crystal	system	functional	remark	q_Bader(Ti) with the core hole (hole charge included) [e]	local spin magnetic moment on Ti in the core-hole state [μB]
bare, unpassivated (100) TiN	surface Ti atom (bonded to 5 N, and to O of the adsorbate; 0.3 Å above the adsorbate-free surface's top heavy atom; one of 3 alike) beside the adsorbed product of the step RuO4 → RuO3* + O*, coverage 0.86 per nm²	r2SCAN on r2SCAN+rVV10 geometries	may be in another magnetic state; the product may have lower forms; may include a change of magnetic state	1.63	1.41